When tetragonal Pd7SnBi2As2 in #139 is calculated with r2SCAN meta-GGA, the electric field gradient (EFG) Vzz at tin nuclei is 1.96 ×10²¹ V/m², the ηQ(Sn) is 0.09, the electric field gradient (EFG) Vzz at bismuth nuclei is -10.8 ×10²¹ V/m², the ηQ(Bi) is 0.05, the modulus of the bismuth nuclear quadrupole coupling e²Qq/h is 111 MHz and the Bi NQR frequency ν_NQR (highest line) is 18.4 MHz.
When MnSn2F11 in C2 is calculated with r²SCAN+U, the effective mass mn* for electrons 11° away from the c axis is 1.4 m_0, the electron effective mass at 11° from the normal to the bc plane is 1.6 m_0 and the me*[010] is 2.3 m_0.
We ran r2SCAN meta-GGA on tetragonal BaAgO2 in #123 and found that its volume per atom is 16.7 Å3/atom.
We ran r²SCAN shifted to the HSE06 gap on ZnRhPuO6 in P-31c and found that its refractive index at 589 nm (E ⊥ c) is 3.69 and its refractive index for 589 nm light polarised parallel to the c-axis is 3.05.
When La2NiRhO6 in P21/c is calculated with r²SCAN+U shifted to the HSE06 gap, the index of refraction along b at a wavelength of 589 nm is 1.49, the n (λ = 589 nm, E at 59° to c) is 1.85 and the RI at 589 nm (vibration direction 24° from a) is 2.20.
When hexagonal Mg14MnAl in #187 is calculated with r2SCAN meta-GGA, the product of resistivity and electron mean free path along the least favourable axis is 20.0 ×10⁻¹⁶ Ω m² and the transport spin polarization is 5 %.
We ran r²SCAN+U on orthorhombic BiCrO4 in #65 and found that its 2p orbital population per O atom (occupied states) is 5.0 and its occupied O 2p band centre relative to the VBM is -3.46 eV.
We ran r2SCAN meta-GGA on ZrRhPtGa in I-4m2 and found that its volume per atom is 15.9 Å3/atom.